Simulation summary

| formula | system | functional | remark | result |
|---|---|---|---|---|
| uncovered (0001) face of ruthenium | surface Ru atom (bonded to H and 9 Ru; level with the adsorbate-free surface's top heavy atom; one of 2 alike) beside reacted HCOOH (split into CHO2 (on Ru) and H (on Ru)), surface coverage 0.99 nm⁻² | r2SCAN ΔSCF on r2SCAN+rVV10 geometries | other products may be lower | E_B(Ru 3d5/2) (E_F = 0, calibrated to one experimental line) 279.60 eV; Ru 3d5/2 core-level shift with respect to the substrate line -0.39 eV; initial-state contribution to the Ru 3d5/2 core-level shift relative to the substrate peak -0.30 eV; screening component of the substrate-referenced ruthenium 3d5/2 binding-energy shift -0.09 eV |
| bare RuAl(110) | surface Ru atom (bonded to 6 Al and 4 Ru, and to C of the adsorbate; 0.1 Å above the adsorbate-free surface's top heavy atom; Ru-Al 2.53 to 2.67 Å, Ru-Ru 2.93 to 3.08 Å, Ru-adsorbate C 1.87 Å) beside reacted W(CO)6 (split into C4O4W (on Al and Ru) and 2 × CO (on Ru)), coverage 1.00 per nm² | RPBE ΔSCF on r2SCAN+rVV10 geometries | its lab check passed, but had no case like this; its calibration, in a metal, may not carry over; other products may be lower | E_B(Ru 3d5/2) (E_F = 0, calibrated to one experimental line) 279.26 eV |